* reaction Ni(tmeda)Cl2* → Ni(CH3N(CH2)CH2CH2N(CH3)CH3)Cl2* + H* on Al/Ni-terminated NiAl(110) precovered with 5.5 C2H5 per nm², 1.64 nm² cell, tmeda: tetramethylethylenediamine: harmonic transition-state theory on r²SCAN+rVV10//rev-vdW-DF2 (remark: the same calculation in rev-vdW-DF2 missed its lab check on clean surfaces' barriers; the layer has a lower arrangement that the search missed; the search may have missed a lower arrangement of the layer; the barrier may be too low, as DFT didn't follow the whole path; may be too fast, as any rise to the separated fragments isn't counted; may be bound too weakly, as this method favours another spin) log10 of the forward rate coefficient in s⁻¹ at 200 °C -4.8, log10 of the forward rate coefficient in s⁻¹ at 300 °C -1.7, log10 of the forward rate coefficient in s⁻¹ at 400 °C 0.5, decadic logarithm of the reactive sticking coefficient at 300 °C in the absence of blocking by the layer -13.0
* reaction Ir(MeCp)(chd)* + O* → Ir(cyclo[CH2CHCHCHCHCH])(MeCp)* + OH* on Ir(211) precovered with 7.7 O per nm², 1.82 nm² cell, chd: 1,3-cyclohexadiene: harmonic transition-state theory on rev-vdW-DF2 (remark: this method missed its lab check on clean surfaces' barriers; an adsorbate's ring lies on the surface, and has nearly left its metal; an adsorbed state may be short-lived; the barrier may be far too high, as the path may not begin at the reactant's lowest pose; may be too fast, as any rise to the separated fragments isn't counted) log10(kf/s⁻¹) at 200 °C, per site at unit coverages -2.2, log10(kf/s⁻¹) at 300 °C, per site at unit coverages 0.2, log10(kf/s⁻¹) at 400 °C, per site at unit coverages 1.8
* dissociation of adsorbed CH₃CH₂I into adsorbed CH₂CH₂I and H on CH₂CHCH₂-precovered Ru(0001) (2.9 CH₂CHCH₂ per nm²), simulation cell of 1.02 nm² in the surface plane: harmonic transition-state theory on r²SCAN+rVV10//rev-vdW-DF2 (remark: the same calculation in rev-vdW-DF2 missed its lab check on clean surfaces' barriers) log10 of the forward rate coefficient in s⁻¹ at 200 °C 4.2, log10 of the forward rate coefficient in s⁻¹ at 300 °C 5.6, log10 of the forward rate coefficient in s⁻¹ at 400 °C 6.6
* CH₃C(CH₃)NCCH₃* dissociation to CH₃C(CH₃)N* + CH₃C* on Ni₂Al₃(10-11)-Al: harmonic transition-state theory on RPBE//rev-vdW-DF2 log10 of the forward rate coefficient in s⁻¹ at 200 °C 2.9, log10 of the forward rate coefficient in s⁻¹ at 300 °C 4.9, log10 of the forward rate coefficient in s⁻¹ at 400 °C 6.4, 300 °C reverse rate constant per site at unit coverages, log10(k/s⁻¹) -8.3